First-principles data

Compound & System & Theory & ⁶⁹Ga nuclear quadrupole coupling eQV_zz/h [MHz] & EFG asymmetry parameter η & Voronoi spin population of the atom [electrons] & s-orbital spin population in the atom's PAW sphere [electrons] & p contribution to the site's PAW-sphere spin magnetisation [electrons] & d-orbital spin population in the atom's PAW sphere [electrons] \\
\hline
wurtzite gallium nitride & substitutional phosphorus impurity at the nitrogen site (PN), charge +1, spin 1/2, about C1 symmetry, nucleus: Ga with 3 N at 1.93 Å and 1 P at 2.23 Å, 2.23 Å from the atom with the most spin & HSE06 hybrid DFT & 13.6 & 0.14 & -0.002 & -0.003 & -0.005 & 0.004 \\